DFT results

According to DFT-HSE06, LiGa(NH2)4 (P21) has a calculated layer band gap of 4.50 eV.

According to r2SCAN+rVV10 with HSE06 band edges, Ge on the S site in PdGeS3 (C2/m, no. 12) (4i site at (0.42, 0, 0.71)) (remark: further charges may be stable) has a transition level above valence band (+2/+1) of 0.62 eV, a transition level below conduction band (+2/+1) of 1.60 eV, a transition level above valence band (+1/0) of 0.70 eV, a transition level below conduction band (+1/0) of 1.53 eV, a transition level above valence band (0/-1) of 1.65 eV and a transition level below conduction band (0/-1) of 0.57 eV.